Simulation summary

Compound, System, Method, Remark, Gibbs energy rise at 25 °C (between the two points that set ωB97M-V's barrier) [kJ/mol]
the aqueous cleavage of the Si-O bond of SiF3-OSi(OH)F2 (a cluster model of SiO2) by water, "3 further explicit waters, in pure water, associative path", B3LYP-D4/C-PCM, this method missed its lab check, 33.2
Si-O hydrolysis step in acidic wet etching of SiO2 (modeled by the Si(OH)2F-OSiH3 cluster) with aqueous H3O⁺, "1 M etchant, 3 more waters treated explicitly, associative channel", B3LYP-D4/C-PCM, "this method missed its lab check; probably too high, as the hydronium must stay beside the bond", 88.3
the aqueous cleavage of the Si-H bond of Si(GeH3)(OH)2-H (a cluster model of SiGe) by water, "3 further explicit waters, in pure water, associative path", B3LYP-D4/C-PCM, this method missed its lab check, 103.7
nucleophilic attack by F⁻(aq) on the SiON model cluster Si(OSiH3)(NH2)2-NHSiH3 with rupture of the Si–N bond, "1 M etchant, 3 more waters treated explicitly, associative channel", B3LYP-D4/C-PCM, this method missed its lab check; ωB97M-V's Si-N barriers are far below those from measured etch rates, 88.3
Si-C bond breaking by aqueous F⁻ etchant on SiC or SiCO (both represented by the Si(OH)3-CH(SiH3)2 cluster), "1 M etchant, 3 more waters treated explicitly, associative channel", B3LYP-D4/C-PCM, this method missed its lab check, 126.5
aqueous Zr-O scission with OH⁻ as the etching species (Zr(OH)2F-OZr(OH)3 cluster for ZrO2), "3 additional explicit water molecules, 1 M etchant, hydrolysis", B3LYP-D4/C-PCM, "this method missed its lab check; the metal has fewer neighbors than in many solids, so may react far more easily than its film; the metal may hold too few waters; ωB97M-V's barriers on metals are below measured ones; forms with a further bridge, which can be much lower, were left out", 53.8
HF attack on cluster-modeled low-k organosilicate (Si(CH3)3-OSiH3) in water with Si-O bond rupture, "1 M etchant, 3 more waters treated explicitly, associative channel", B3LYP-D4/C-PCM, this method missed its lab check, 120.2
Si–N scission of a water-solvated silicon nitride cluster (Si(NHSiH3)2(NH2)-NHSiH3) by HF in combination with the H3O⁺ cation, "3 extra explicit H2O, [preassociated etchant] = 1 M, associative mechanism", B3LYP-D4/C-PCM, "this method missed its lab check; probably overstates the barrier, as another protonated group would leave first; ωB97M-V's Si-N barriers are far below those from measured etch rates", 32.2
oxidative attack of Cl2 on the Si–Si bond of SiH2(SiH3)–SiH3 (a cluster representing silicon) in water, "+3 explicit H2O, 1 M etchant, 1-step oxidation", B3LYP-D4/C-PCM, this method missed its lab check, 91.1
Al-O hydrolysis step in acidic wet etching of Al2O3 (modeled by the Al(OH)2(H2O)-OAl(OH)2(H2O) cluster) with aqueous H3O⁺, "3 additional explicit water molecules, 1 M etchant, hydrolysis", B3LYP-D4/C-PCM, "this method missed its lab check; the metal has fewer neighbors than in many solids, so may react far more easily than its film; the metal may hold too few waters; ωB97M-V's barriers on metals are below measured ones; forms with a further bridge, which can be much lower, were left out", 49.9
aqueous reaction between HF and Si(CH2SiH3)(OH)2-CH2SiH3 (a cluster analogue of SiC or SiCO) that breaks the Si–C linkage, "dissociative reaction path, 1 M etchant, 3 added explicit waters", B3LYP-D4/C-PCM, this method missed its lab check, 151.5
the aqueous cleavage of the Ti-N bond of Ti(NH2)3-NHTi(NH2)3 (a cluster model of a nitrogen-rich nitride of Ti) by F⁻, "3 further explicit waters, etchant at 1 mol/L, a path on which the metal first binds the new group", B3LYP-D4/C-PCM, "this method missed its lab check; rough, as its top isn't a saddle; the metal has fewer neighbors than in many solids, so may react far more easily than its film; the metal may hold too few waters; ωB97M-V's barriers on metals are below measured ones; forms with a further bridge, which can be much lower, were left out", 30.9